Calculated properties

Crystal & System & Theory & Remark & Minimum N–Si bond length [Å] & Length of the longest nitrogen–silicon bond [Å] \\
\hline
clean β-Si$_{3}$N$_{4}$(10-10) slab & surface N atom (bonded to 3 Si; 2.0 Å below the adsorbate-free surface's top heavy atom; one of 2 alike) beside reacted SiCl4 (split into Cl2Si (on N) and 2 × Cl (on Si)), 0.76 nm⁻² coverage & r2SCAN+rVV10 & other products may be lower & 1.73 & 1.79 \\